## monoclinic Mg₂Te₃Zn (space group Cc, #9)
Slack's formula on r2SCAN+rVV10's elastic constants results
Slack-model lattice thermal conductivity κ_L at 300 K: 1.0 W m-1 K-1

## monoclinic lutetium hafnate (space group C2/m, #12)
HSE06 results
BTE-calculated a-axis lattice thermal conductivity κ_L at T = 300 K at the HSE06 level: 5.74 W m-1 K-1
HSE06-BTE κ_l ∥ b at 300 K: 5.35 W m-1 K-1
HSE06 κ_ph(300 K) along the crystallographic c axis from the Peierls–Boltzmann equation: 5.30 W m-1 K-1
phonon mean free path at 50% cumulative lattice thermal conductivity at 300 K (BTE, HSE06): 39.2 nm
Tr(κ_L)/3 of the isotope-pure crystal at 300 K from the phonon Boltzmann equation with HSE06: 5.47 W m-1 K-1
HSE06-BTE ratio of four-phonon to total scattering for heat-conducting modes at T = 300 K: 12.4 %

## L12 Cu3Al (space group Pm-3m)
r2SCAN results
calculated density: 7.46 g/cm³
decomposition energy (negative if stable): 12 meV per atom
N(E_F): 0.28 per eV per atom

## orthorhombic B₂FeMn (space group Amm2, #38)
r2SCAN results
volume per atom: 8 Å3/atom

## grossite (calcium dialuminate)
HSE06 results
calculated smallest valence-to-conduction band separation at the same k-point: 5.82 eV
calculated density: 2.89 g/cm³
decomposition energy (negative if stable): -13 meV per atom
measured: density 2.91 g/cm³ (293 K)

## Sr2RuNbO6 (space group P21/c)
r2SCAN results
maximum local magnetic moment: 0.63 μ_B
μ_0M_s: 0.09 T
magnitude of the spin polarisation P at the Fermi energy: 100 %
magnetic energy difference ΔE = E_other − E_FM (lowest-energy other order): 27 meV per magnetic atom

## hexagonal Al₃ReY₂ (space group P6₃/mmc, #194)
Eliashberg theory (on r2SCAN's linear response, with PBEsol's spin-orbit correction) results
electronic heat capacity coefficient calculated with r2SCAN, after any correction for spin-orbit interaction: 6.89 mJ/(mol K²)
superconducting transition temperature from anisotropic Eliashberg theory in r2SCAN, including any correction for spin-orbit coupling: 0.0 K
λ_ep (r2SCAN, with any SOC correction): 0.27
superconducting critical temperature T_c (isotropic Migdal–Eliashberg, r2SCAN, with any spin–orbit coupling correction): 0.0 K
λ × mean-squared phonon energy: 132 meV²
logarithmic average phonon frequency ω_log in r2SCAN, including any spin-orbit correction: 17.9 meV

## tetragonal Cd₄O₃S (103) (space group I4̄2m, #121)
r2SCAN results
E_surf: 0.8 J m⁻²

## tetragonal ordered MgSn₀.₅Ge₀.₅N₂ (space group I4̄2m, #121)
r2SCAN results
shear modulus G: 78 GPa
tensile modulus: 199 GPa

## orthorhombic CuGe₄Hf₂ (171) (space group Cmcm, #63)
r2SCAN+rVV10 results
workfunction: 4.5 eV

## In3AsS2 (space group Immm)
r2SCAN+rVV10 results
calculated density: 6.05 g/cm³
decomposition energy (negative if stable): 80 meV per atom
cohesive energy per atom: 3.37 eV per atom
N(E_F): 0.25 per eV per atom

## monoclinic AlB₂BiO₆ (space group C2, #5)
r2SCAN results
high-frequency dielectric constant: 2.97
lowest optical phonon frequency ω_opt(Γ): 114 cm-1
maximum zone-center phonon frequency with LO-TO splitting: 1492 cm-1

## cubic Al₂CNb₃ (210) (space group P4₁32, #213)
r2SCAN results
E_surf: 2.6 J m⁻²

## tetragonal Ca₆MnO₈Zn (space group P4/mmm, #123)
r2SCAN+U results
total magnetic moment per atom: 0.0 μB/atom

## orthorhombic Ca₃CdO₄ (space group Cmmm, #65)
r2SCAN results
r2SCAN electronic dielectric constant: 3.88

## trigonal EuIr₂P₂ (space group P3₂21, #154)
r2SCAN results
volume per atom: 18 Å3/atom

## MnFeSn4 (space group I422)
r2SCAN+rVV10 results
maximum local magnetic moment: 3.36 μ_B
μ_0M_s: 0.00 T
magnitude of the spin polarisation P at the Fermi energy: 0.00 %
magnetic energy difference ΔE = E_other − E_FM (lowest-energy other order): -56 meV per magnetic atom

## trigonal ordered Ge₀.₁₂₅Si₀.₈₇₅O₂ (0001) (space group P3₁21, #152)
r2SCAN results
remark: perhaps lowered by a distortion
E_surf: 2.4 J m⁻²

## hexagonal Co₂Si₃ (0001) (space group P6₃/mmc, #194), NM calculation
r2SCAN results
E_surf: 1.9 J m⁻²

## hexagonal Ga₂La (space group P6/mmm, #191)
r2SCAN results
calculated density: 6.44 g/cm³
decomposition energy (negative if stable): -73 meV per atom
cohesive energy per atom: 4.02 eV per atom
N(E_F): 0.45 per eV per atom

## tetragonal Ge₂NY₄ (space group I4/mmm, #139)
r2SCAN results
formation energy from the elements: -1.2 eV per atom

## tetragonal CuSc₅Se₄ (space group I4/m, #87)
Boltzmann equation in the hybrid HSE06 results
fractional contribution of the wave-like channel to κ_ph at T = 300 K (BTE, HSE06 force constants): 2.59 %
HSE06-BTE average phonon linewidth normalized by frequency at 300 K: 0.77 %

## orthorhombic KLi₂P (space group Pmmn, #59), temperature: 300
HSE06 results
HSE06 κ_ph(300 K) along the crystallographic c axis from the Peierls–Boltzmann equation: 1.59 W m-1 K-1

## CdSiSb2 (space group I-42d)
r2SCAN+rVV10 results
volume per atom: 30 Å3/atom

## tetragonal Cu₂Ge₂Y (112) (space group I4/mmm, #139)
PBEsol results
E_surf: 1.4 J m⁻²

## MoPd3 (space group Pmmn), (100) surface
r2SCAN results
workfunction: 5.0 eV

## MgHgTe2 (space group I-42d), temperature: 600, bands: hse06, carriers: electrons, doping: 19
strained cells' stresses (r2SCAN+rVV10) results
longitudinal elastic modulus (AMSET input): 58 GPa

## cubic Ba₄Bi₄In (110) (space group P4̄3n, #218)
r2SCAN results
E_surf: 0.5 J m⁻²

## Cs3HgI5 (space group Pbca)
r2SCAN+rVV10 results
static dielectric constant ε_0: 7

## Ni3InN (space group Pm-3m)
phonons alone in r2SCAN, at 300 K results
electron λ_mfp (300 K, r2SCAN, any SOC correction applied): 10.8 nm
phonon-limited electrical resistivity at 300 K: 25.55 uOhm cm

## monoclinic InSr₃Zn (space group P2₁/m, #11)
r2SCAN results
calculated band gap E_g: 0.0 eV

## triclinic Li₂Nb₄O₁₂Zn (space group P1, #1)
r2SCAN results
r2SCAN electronic dielectric constant: 5.05